Computed values

Task: estimate the PBEsol on r2SCAN+rVV10 geometries result for lanthanum replacing hafnium paired with a vacancy of oxygen at the 180-degree domain wall on (100) in polar orthorhombic (Pca21) HfO2 (with the tetragonal pattern reversed and the polar layers in register, charge +1, defect at (0, 0, 0) and (0.25, -0.25, 0.25) of the non-polar parent's cell, 3-fold O site, one defect per 51 Å² of wall, wall moving with oxygen crossing the cation plane) (remark: not checked against measurements).
Answer: barrier for the same area of wall without the defect 0.103 eV

Task: estimate the r2SCAN+rVV10 result for the reaction MoO2Cl2 → MoO2Cl* + Cl* (dissociative adsorption) on clean (-111) facet of monoclinic HfO2 (A = 1.31 nm² per surface cell) (remark: not checked against measurements).
Answer: adsorption energy before reaction (negative if bound) -3.06 eV, reaction energy (from the separated reactants to the product) -3.10 eV and reaction energy (from the separated reactants to the product, at the best site found) -3.22 eV

Task: estimate the HSE06 result for an O vacancy holding one H (charge 0; as H on metal; the missing O was bonded to 5 Zn; nearest metals Zn at 2.0 Å, Zn at 2.2 Å, Zn at 2.2 Å, Zn at 2.4 Å and Zn at 2.4 Å) in amorphous gallium-zinc oxide (1:5 Ga:Zn) (remark: not checked against measurements; a learned potential made the glass; it may ionize in a larger cell).
Answer: energy relative to the mean of the two neighbouring charge states (positive if this form is never stable) 0.10 eV

Task: estimate the transition-state theory on r2SCAN+rVV10 result for the reaction Hf(NEtMe)4 → Hf(NEtMe)3* + NEtMe* (Hf(NEtMe)4 = tetrakis(ethylmethylamido)hafnium) at a full inhibitor layer of acetylacetone (enol) (bound by Hacac → C5H7O2* + ½ H2; 2.7 per nm²) on Cu(111) (clean surface) (10 Pa gas pressure, 1.48 nm² cell) (remark: not checked against measurements; from a constrained structure, not a true saddle; the inhibitors move aside, over an unknown barrier; the top may be a constrained point on the way into the layer; with estimated vibrations).
Answer: Arrhenius activation energy of the reaction from the adsorbed state (250 °C) 1.08 eV, log10 of the prefactor of the reaction from the adsorbed state in s⁻¹ (250 °C) 13.1, log10 of the rate constant of the reaction from the adsorbed state in s⁻¹ (250 °C) 2.7 and log10 of the reaction probability per collision (250 °C) -6.7

Task: estimate the transition-state theory with Eckart tunneling on PBE0-D3(BJ)//ωB97X-D3(BJ) result for the gas-phase reaction Al(CH3CH(CH3)O)(CH3)2 + Si(OH)(NH2)3 → Al(CH3CH(CH3)O)(OSi(NH2)3)(CH3) + CH4 (second reactant: a molecular model of a silanol on nitride; surface modeled: silicon nitride) (remark: not checked against measurements; overstated, as the saddle lies below the reactants).
Answer: log10 of the rate constant in cm³ molecule⁻¹ s⁻¹ (100 °C, high-pressure limit) -11.9, log10 of the rate constant in cm³ molecule⁻¹ s⁻¹ (200 °C, high-pressure limit) -13.1, log10 of the rate constant in cm³ molecule⁻¹ s⁻¹ (300 °C, high-pressure limit) -13.8 and log10 of the rate constant in cm³ molecule⁻¹ s⁻¹ (400 °C, high-pressure limit) -14.2

Task: estimate the r2SCAN+rVV10 result for HCl/a-InGaZnO4 (coverage 7.7 nm⁻², clean starting surface) (surface area of 1.16 nm² per cell) (remark: a rebuilt layer, which a real surface needn't reach; from a provisional projection; one patch of a glass that a learned potential made).
Answer: mean ICOHP of the intact back bonds to O before the modification (surface Ga bonded to 1 Cl of the added atoms) -6.00 eV and mean ICOHP of the intact back bonds to O after the modification (surface Ga bonded to 1 Cl of the added atoms) -5.41 eV

Task: estimate the scalar-relativistic CCSD(T) result for the boron–tantalum neutral-atom pair in isolation (spin treatment: unrestricted, state: lowest found) (remark: less sure, as one determinant describes the pair poorly; unlike r2SCAN's).
Answer: net number of unpaired spins (1.3 Å apart) 0.00 and net number of unpaired spins (1.4 Å apart) 0.00

Task: estimate the r2SCAN result for aluminum- and yttrium-doped Pca2_1 Hf0.5Zr0.5O2 with the two dopants on 3.12% and 3.12% of the cation sites respectively and 1.56% of the O sites vacant for charge compensation (zero external stress, single Hf15Zr15AlYO63 SQS cell, concerted ferroelectric switching by O migration across the cation layers via Pbcm) (remark: not checked against measurements).
Answer: switching barrier 147.4 meV per formula unit, energy of the reversed state relative to the start, with the dopants left in place 0.1 meV per formula unit and spontaneous polarization (half the charge switched along c) 71.7 μC/cm²

Task: estimate the RPBE result for oxygen on the selenium site (O(Se)) in 2H-WSe2 [No. 194] (2H stacking, experimental cell dimensions, defect charge 0, trigonal C3v configuration).
Answer: mean distance from O to 3 W neighbours (for the defect's O) 2.088 Å

Task: estimate the rev-vdW-DF2 result for RuI3 [No. 59].
Answer: energy of a P63/mcm structure above this one 0.008 eV/atom and energy of a P3112 structure above this one 0.002 eV/atom

Q: What does r2SCAN give for tungsten on the boron site (W(B)) in cubic BP (net charge -1 e)?
A: The displacement of W from the lattice site is 0.00 Å.

Task: estimate the HSE06 ΔSCF on r2SCAN+rVV10 geometries result for a Cl atom (bonded to Si of the surface) of reacted ClF3 (split into Cl (on Si) and 3 × F (on Si)) on (OH + H)/Si(100)-(2×1) (one pair per dimer, all OH on one side of the row) (0.85 nm⁻² coverage) (remark: not checked against measurements; other products may be lower).
Answer: core-level Cl 2p3/2 binding-energy shift (relative to Cl bonded to 3 F in gaseous ClF3) -8.93 eV

Q: What does RPBE//rev-vdW-DF2 give for the reaction H2O* → OH* + H* on Si-terminated C54-TiSi2(111) (remark: not checked against measurements)?
A: The reaction energy (each species adsorbed separately) is -0.62 eV.

Q: What does HSE06 give for a pair made of nitrogen on a lattice site and antimony on a lattice site (N(Ge)–Sb(Ge)) in diamond-cubic Ge [No. 227] (at the experimental lattice parameters, charge state 0, C_3v symmetry)?
A: The mean distance from N to 3 Ge neighbours (for the defect's N, 64-site cell, one k-point) is 1.941 Å.

Task: estimate the rev-vdW-DF2 result for the reaction Mo((CH3)3CN)2(N(CH3)2)2* → Mo(CH3C(CH2)(CH3)N)((CH3)3CN)(N(CH3)2)2* + H* on Mo(110) precovered with 3.4 N(CH3)2 per nm² (1.75 nm² cell) (remark: this method missed its lab check on clean surfaces' barriers; the layer rearranges into a higher form than its reference, and a lower one may exist; it binds differently on the clean surface).
Answer: energy of the transition state less that on the clean surface, both relative to the gas 4.24 eV

Q: What does ωB97M-V//ωB97X-D3(BJ) give for gaseous TiCp(NH2) (name: amido(cyclopentadienyl)titanium)?
A: The Ti 3d share of the orbital emptied by vertical ionization is 64 %, the Ti 4s share of the orbital emptied by vertical ionization is 28 % and the root-mean-square radius of the orbital emptied by vertical ionization is 1.5 Å.

Task: estimate the r2SCAN result for an O atom (bonded to 3 In and 1 Zn; 2.77 Å from the defect) at interstitial H (charge -1; as H on metal; nearest metals Zn at 1.6 Å, In at 2.0 Å, In at 3.3 Å, Ga at 3.4 Å and In at 3.6 Å) in amorphous phase of In-Ga-Zn-O with 2:2:1 cation stoichiometry (remark: such values missed their lab check; a learned potential made the glass; usually not the lowest form at this charge; includes a lasting rearrangement of the glass).
Answer: quadrupole coupling C_Q of ¹⁷O -3.07 MHz and field-gradient asymmetry η 0.20

Q: What does r2SCAN+rVV10 give for the reaction SiMe3(NMe2) → SiMe3* + NMe2* (SiMe3(NMe2) = (dimethylamino)trimethylsilane) on non-crystalline Ta2O5 with 4.7 surface OH groups per square nanometer (A = 1.27 nm² per cell) (remark: not checked against measurements; one patch of a glass that a learned potential made; the slab has a lower form)?
A: The reaction energy (from the separated reactants to the adsorbed products) is -1.34 eV.

Q: What does r2SCAN+rVV10//PBE0-D3(BJ) give for the gas-phase reaction ZnBr2 → ZnBr + Br?
A: The reaction enthalpy at 298 K is 372.9 kJ/mol.

Q: What does PBEsol ΔSCF on r2SCAN+rVV10 geometries give for a C atom (bonded to O and Mo, and to 3 Co of the surface; one of 2 alike) of intact adsorbed Mo(CO)6 on bare Co(0001) slab (1.19 nm⁻² coverage) (remark: its lab check passed, but had no case like this; at best metastable, as a reacted form is lower)?
A: The core-level C 1s binding energy (from the Fermi level, calibrated to one measured line) is 285.38 eV.

Q: What does r2SCAN give for MoSi2 [No. 139] (C11b crystal, pulled along [100], hydrostatic confining pressure held at 4 GPa, other stresses relaxed, stress and strain exclude the hydrostatic preload) (remark: not checked against measurements; in r2SCAN an instability sets in before the peak)?
A: The ideal tensile strength (first peak of the true stress) is 42.5 GPa and the engineering tensile strain at the peak stress is 16.2 %.

Q: What does r2SCAN+rVV10 give for layered hexagonal phase of Zn0.67Mg0.33O with yttrium on 8.33% of the cation sites and a compensating cation-vacancy concentration of 4.17% of those sites, constrained to stay flat (no applied stress, one SQS realization with cell contents Zn26Mg16Y4O48) (remark: not checked against measurements)?
A: The energy relative to the wurtzite phase is 39.9 meV per formula unit.

Q: What does r2SCAN+rVV10 give for titanium on the molybdenum site (Ti(Mo)) in 3R-MoS2 (remark: the spin is unsure)?
A: The unpaired electrons (charge -1) is 1, the unpaired electrons (charge -2) is 0.0 and the local moment on the Ti atom (charge -1, in its PAW sphere) is 0.11 μB.

Task: estimate the r2SCAN+rVV10 result for one H2O molecule in HfSiO4 in non-crystalline form (at the limiting aperture of a single model cell, centered 1.93 Å from the closest atom of the undeformed glass, with a nearest contact of 1.71 Å from diffusant H to network O) (remark: not checked against measurements; a learned potential made the glass; for the intact gas, which may also react with the glass; the gas only turns or shifts at the saddle; the barrier is only a lower bound for its path).
Answer: barrier to permeation (highest point of the easiest path through the glass, relative to the free gas) 0.64 eV, barrier to diffusion (highest point of the easiest path through the glass, relative to the lowest site) 2.44 eV and zero-point correction to the barrier to permeation 0.13 eV